Simulation summary

At the DFT (LDA) level, tetragonal intermetallic Ti4Ru3In [P4/mmm] shows a DOS near E_F (about ±0.2 eV) of 0.532 states/eV per atom.
According to optB88-vdW, tetragonal Sc2SeI4 [I4/mmm] (remark: without LO-TO splitting) has a top zone-centre optical mode of 137 cm⁻¹.
At the DFT (LDA) level, tetragonal intermetallic TiCoAl [I4mm] (remark: without LO-TO splitting) shows a top zone-centre optical mode of 363 cm⁻¹.
According to EAM (force field), orthorhombic intermetallic Fe5Pt [Cmmm] has a lowest optical-branch frequency at the BZ center (negative for an imaginary mode) of 107.4 cm⁻¹.
At the DFT-PBEsol level, Pb2SeTe [Pmc21] shows a cell volume per atom of 37.7 Å³ per atom.
At the PET-OMAD-S (machine-learned potential) level, monoclinic Cd2Mg2STe3 [Cm] (under 1.5 GPa) shows a cell volume per atom of 29.9 Å³ per atom.
At the DFT-HSE06 level, rhombohedral Mn (manganese) [R-3m] (under biaxial strain of +2% in the (0001) plane) (remark: doubtful: the cell may not be fully relaxed) shows a DOS near E_F (about ±0.2 eV) of 0.811 states/eV per atom, a mean Fermi speed of 3.812 10⁵ m/s, a strain energy per atom of 15.28 meV/atom and a mean in-plane stress σ_∥ (positive = tensile) of 11.04 GPa.
At the DFT-HSE06 level, orthorhombic AlGaBP3 [C2221] shows a calculated energy gap of 1.90 eV.
According to r2SCAN+D3(BJ)-ATM, Ba4Sn3GeO12 [P1] (remark: doubtful: it includes the strain energy of another functional's geometry) has an excess enthalpy over a mechanical mixture of P212121 BaGeO3 and P212121 BaSnO3 of 13.52 meV/atom.
At the CHGNet 0.3.0 (machine-learned potential) level, inverse perovskite SnCa3O (under biaxial strain of +1.5% in the (111) plane) shows a lowest optical-branch frequency at the BZ center (negative for an imaginary mode) of -174.0 cm⁻¹.
At the DFT-HSE06 level, tetragonal ordered Mg0.2Cd0.8O [I-4] (uniaxial strain ∥ [001]: -1.5%) shows an average Poisson strain of 0.675 %.
According to RPA@r2SCAN, cubic intermetallic Ti2MoRu [Fm-3m] has a formation energy per atom of -0.34 eV atom⁻¹.
At the DFT-PBEsol level, cubic BaAsO3 [Fm-3m] shows an effective mass of electrons of 0.24 m₀.
At the DFT-PBEsol level, LaHf2Al4 [I4/mmm] shows a DOS near E_F (about ±0.2 eV) of 0.931 states/eV per atom, an elastic modulus C11 of 163.5 GPa, an elastic modulus C12 of 67.34 GPa, an elastic modulus C13 of 54.32 GPa, an elastic modulus C33 of 122.6 GPa and an elastic modulus C44 of -12.97 GPa.
At the DFT-PBEsol level, rhombohedral RbSbTe2 [R-3m] shows a formation energy per atom of -0.51 eV atom⁻¹.
According to vdW-DF, trigonal CsKNa2Te2 (cesium potassium sodium telluride) [P-3m1] has a formation energy per atom of -1.19 eV atom⁻¹.
At the DFT-HSE06 level, cubic MoZnSrBaO6 [F-43m] (remark: without LO-TO splitting) shows a top zone-centre optical mode of 836 cm⁻¹.
According to r2SCAN+SOC, MgZr2Sn [I4/mmm] has a formation energy per atom of -0.37 eV atom⁻¹.
According to DFT-r2SCAN, trigonal AlIn3As2Sb2 [P3m1] (under 4 GPa) (remark: without LO-TO splitting) has a top zone-centre optical mode of 359 cm⁻¹.
According to RPA@r2SCAN, hexagonal SrO (strontium oxide) [P63/mmc] has an energy difference ΔE vs. the rock salt (B1) structure of 96.79 meV/atom.
At the LDA+SOC level, trigonal Lu2HfN3 (lutetium hafnium nitride) [P-3m1] (using the Y2HfN3 cell parameters) shows a DOS near E_F (about ±0.2 eV) of 0.182 states/eV per atom.
According to DFT-r2SCAN, orthorhombic ordered BeTe0.5Se0.5 [Cmmm] has a hole eff. mass (directional harmonic avg.) of 0.473 m₀, a frequency of the highest optical mode at Γ in the computed cell of 539.0 cm⁻¹ and an excess enthalpy over a mechanical mixture of P42/mnm BeSe and P42/mnm BeTe of 22.16 meV/atom.
According to DFT-PBEsol, tetragonal intermetallic RhAlCu4 [P4/mmm] has a (ρλ)_ab of 9.157 10⁻¹⁶ Ω m², a ρλ figure of merit for c-axis transport of 12.87 10⁻¹⁶ Ω m² and a Voigt-Reuss-Hill Poisson ratio ν_VRH of 0.375.
As measured, MgSe (zinc blende, F-43m) has a band gap of 4.05 eV (300 K). At the N12-SX level, B1 magnesium selenide shows a calculated energy gap of 2.74 eV.